{"compound": "S4 Ti1 Zr1", "space_group": "C2/m, monoclinic", "method": "HSE06+D3(BJ)", "theoretical lowest direct band-gap energy E_dir [eV]": 1.121}
{"compound": "Cs1 Nb1 O4 Rb2", "space_group": "I-42m, tetragonal", "system": "[001]–[100] shear strain: +4.5%", "method": "DFT-HSE06", "theoretical lowest direct band-gap energy E_dir [eV]": 4.983}
{"compound": "H6 Rb2 Si1", "space_group": "Fm-3m, cubic", "system": "keeping the Cs2SiH6 lattice", "method": "DFT-r2SCAN", "theoretical lowest direct band-gap energy E_dir [eV]": 2.632}
{"compound": "SrTeWO6", "space_group": "P3", "system": "on the lattice of BaTeWO6", "method": "DD-r²SCANH", "theoretical lowest direct band-gap energy E_dir [eV]": 5.201}
{"compound": "Ca2 O6 Sn1 Zr1", "space_group": "Pmm2, orthorhombic", "system": "keeping the Pb2ZrSnO6 lattice", "method": "evGW@r²SCAN", "theoretical lowest direct band-gap energy E_dir [eV]": 5.484}
{"compound": "thiourea phase I (CH4N2S)", "system": "external pressure of 2 GPa", "method": "rVV10", "theoretical lowest direct band-gap energy E_dir [eV]": 3.037}
{"compound": "Ga5 In2 P5 Sb2", "space_group": "R3m, rhombohedral", "system": "external pressure of 1 GPa", "method": "DFT-HSE06", "theoretical lowest direct band-gap energy E_dir [eV]": 0.408}
{"compound": "Cs1 Na2 P1", "space_group": "R-3m, rhombohedral", "system": "keeping the CsNa2As lattice", "method": "HSEsol", "theoretical lowest direct band-gap energy E_dir [eV]": 0.806, "hole conductivity effective mass (directional harmonic mean) [m_e]": 0.391}
{"compound": "Bi1 Hf2 Na1 O6", "space_group": "C2/m, monoclinic", "system": "keeping the NaBiTi2O6 lattice", "method": "DFT-HSE06", "theoretical lowest direct band-gap energy E_dir [eV]": 3.978}
{"compound": "Co1 Cu1 Se4 Sn1", "space_group": "Imma, orthorhombic", "system": "+3% biaxial strain parallel to (001)", "method": "DFT-HSE06", "theoretical lowest direct band-gap energy E_dir [eV]": 0.872, "ΔE vs. the undeformed cell [meV atom⁻¹]": 12.45, "average in-plane normal stress (+ tensile, − compressive) [GPa]": 3.039}
{"compound": "C4HN5", "space_group": "P21/c, monoclinic", "method": "HSE06+D3(BJ)", "theoretical lowest direct band-gap energy E_dir [eV]": 5.168}
{"compound": "As2 Cs1 Ge2 K1", "space_group": "P3m1, trigonal", "method": "DFT (LDA)", "theoretical lowest direct band-gap energy E_dir [eV]": 0.466}
{"compound": "Mo1 O6 Sc2", "space_group": "I-42m, tetragonal", "system": "keeping the Lu2MoO6 lattice", "method": "LAK", "theoretical lowest direct band-gap energy E_dir [eV]": 3.716}
{"compound": "LiC2S2", "space_group": "C2/m", "method": "GW (G0W0 from r²SCAN)", "theoretical lowest direct band-gap energy E_dir [eV]": 2.481}
{"compound": "C14H12Br4", "space_group": "P-1, triclinic", "method": "DFT (LDA)", "theoretical lowest direct band-gap energy E_dir [eV]": 2.723}
{"compound": "Bi1 Mg2 O6 Sb1", "space_group": "R-3, rhombohedral", "method": "B3PW91", "theoretical lowest direct band-gap energy E_dir [eV]": 4.694, "median energy of optical transitions [eV]": 8.694}